compound; symmetry; functional; density [g/cm³]; formation energy ΔEcp relative to the most competing phases [meV per atom]; energy of cohesion [eV per atom]; D(EF) [per eV per atom]
La2ZrN3; P-3m1; DFT (r2SCAN); 7.18; 50; 6.29; 0.23
Zr2Ru3Si4; C2/c; DFT (r2SCAN); 7.44; -58; 6.35; 0.31